Computed values

compound, system, theory, remark, "E_TS(covered) − E_TS(clean), both relative to the gas phase [eV]"
reaction Mo((CH3)3CN)2(N(CH3)2)2* → Mo(CH3C(CH2)(CH3)N)((CH3)3CN)(N(CH3)2)2* + H* on Mo(321) precovered with 5.4 Al per nm², simulation cell of 1.67 nm² in the surface plane, optB88-vdW//rev-vdW-DF2, the same calculation in rev-vdW-DF2 missed its lab check on clean surfaces' barriers; the clean surface was searched harder than the layer, 1.80
"SiH₃N(CH₃)₂(ads) → SiH₂N(CH₃)₂(ads) + H(ads) on CoSi₂(111) (Si termination, Si precoverage 16.1 nm⁻²)", simulation cell of 1.12 nm² in the surface plane, r²SCAN+rVV10//rev-vdW-DF2, the same calculation in rev-vdW-DF2 missed its lab check on clean surfaces' barriers; the clean surface was searched harder than the layer; the clean surface's value is doubtful; it binds differently on the clean surface, 0.26
reaction Rh(acac)(cod)* → Rh(CH3C(O)CHC(CH2)O)(cod)* + H* on Rh(111) precovered with 10.2 Si per nm², "1.57 nm² cell, acac: acetylacetonate, cod: 1,5-cyclooctadiene", RPBE//rev-vdW-DF2, "the barrier may be far too high, as the path may not begin at the reactant's lowest pose; only an estimate, as no saddle converged; it binds differently on the clean surface", -0.96
reaction Ru(PhEt)(chd)* → Ru(cyclo[CH2CHCHCHCHCH])(PhEt)* + H* on Ru(0001) precovered with 10.1 H per nm², "1.59 nm² cell, PhEt: ethylbenzene, chd: 1,3-cyclohexadiene", RPBE//rev-vdW-DF2, the search may have missed a lower arrangement of the layer, 0.58
reaction Mo(N(CH3)2)4* → Mo(N(CH3)2)3* + N(CH3)2* on Si-terminated tetragonal MoSi2(112) precovered with 3.6 N(CH3)2 per nm², simulation cell of 1.65 nm² in the surface plane, optB88-vdW//rev-vdW-DF2, the same calculation in rev-vdW-DF2 missed its lab check on clean surfaces' barriers; the clean surface's value is doubtful; DFT didn't follow the whole path; it binds differently on the clean surface, 2.72
the reaction Ir(acac)3* → Ir(CH3C(O)CC(CH3)O)(acac)2* + H* on Ir(111) precovered with 1.9 acac per nm², "1.61 nm² cell, acac: acetylacetonate", RPBE//rev-vdW-DF2, "the barrier may be too high, as the path starts above the reactants' lowest state; it binds differently on the clean surface", 2.88
reaction Ni(CH2CHCH2)(Cp)* → Ni(Cp)* + CH2CHCH2* on Al/Ni-terminated NiAl(110) precovered with 12.8 Al per nm², simulation cell of 0.94 nm² in the surface plane, r²SCAN+rVV10//rev-vdW-DF2, the same calculation in rev-vdW-DF2 missed its lab check on clean surfaces' barriers; DFT didn't follow the whole path; it binds differently on the clean surface; the clean surface's value is doubtful, -0.78
reaction Al(N(CH3)2)2* → Al(N(CH3)2)* + N(CH3)2* on Al-terminated θ-CuAl2(001) precovered with 13.7 O per nm², simulation cell of 1.46 nm² in the surface plane, r²SCAN+rVV10//rev-vdW-DF2, the same calculation in rev-vdW-DF2 missed its lab check on clean surfaces' barriers; the layer has a lower arrangement that the search missed; the saddle has no imaginary mode on a rigid slab; the surface itself rearranges; the layer rearranges into a lower form than its reference; may include a further rebuilding of the surface, -1.95
reaction Al(CH3)3F* → Al(CH3)3* + F* on Al-terminated RuAl(100) precovered with 16.7 F per nm², simulation cell of 1.07 nm² in the surface plane, rev-vdW-DF2, "this method missed its lab check on clean surfaces' barriers; the barrier may be far too high, as the path may not begin at the reactant's lowest pose; the saddle has no imaginary mode on a rigid slab; the surface itself rearranges; the layer rearranges into a higher form than its reference, and a lower one may exist; the search may have missed a lower arrangement of the layer; it binds differently on the clean surface", 2.85
the reaction H2* → 2 H* on Ni/Si-terminated NiSi(111) precovered with 2.6 Si per nm², 1.16 nm² cell, rev-vdW-DF2, this method missed its lab check on clean surfaces' barriers; it binds differently on the clean surface, 0.32